First-principles data

With LDA, we obtain for a sheet of Hf3ZrSe8 (C2/m) (2 layers) an electron affinity of 5.35 eV.
With PBE, we obtain for the (100) face of MnGaGe (P4/nmm) (3.9 Å film) (remark: doubtful) a near-E_F spin polarization of -31.94 %.
With PBEsol, we obtain for the (010) face of NiAgCu₂ (P2₁/m) (4.0 Å film) a specific surface energy of 1.71 J/m^2.
Calculations on the (001) face of rutile vanadium(IV) oxide (5.6 Å film) with PBEsol yield a specific surface energy of 1.24 J/m^2.
Calculations on Ti₃V₂Ge₃ (P6₃/mcm) with PBE yield an average DOS within approximately ±0.4 eV of the Fermi level of 0.765 states/eV per atom.
Calculations on the neutral S vacancy (V_S) in LiSbS₂ (C2/c) (32-atom cell) with PBEsol yield a calculated largest E_g near the Fermi energy of 0.315 eV and a calculated gap between the highest occupied and lowest unoccupied levels of 0.315 eV.
Calculations on a 2D sheet of r-boron nitride (R3m) (2 layers) with rev-vdW-DF2 (remark: doubtful) yield an average electron effective mass of 0.51 m_0.
Calculations on the neutral Si vacancy (V_Si) (site 2 of 5) in SnSi₅C₆ (P3m1) (48-atom cell, from the pure elements) with r²SCAN yield an energy of formation of 6.99 eV.
Calculations on the (001) face of germanium (4.3 Å film, hydrogen-capped) with r²SCAN+D3(BJ) yield an electron affinity of 3.00 eV.
With LDA, we obtain for the (001) face of RhCo (C2/m) (15.8 Å film) (remark: doubtful: it includes the strain energy of another functional's geometry) a specific surface energy of 3.10 J/m^2.
With PET-MAD-S 1.6 (machine-learned potential), we obtain for Cd4ZnTe5 (Imm2) a lowest zone-centre optic mode frequency (negative when imaginary) of 27.97 1/cm.
Calculations on AuHg3S2 (Pmma) with PBE+D3(BJ) yield an average DOS within approximately ±0.4 eV of the Fermi level of 0.354 states/eV per atom.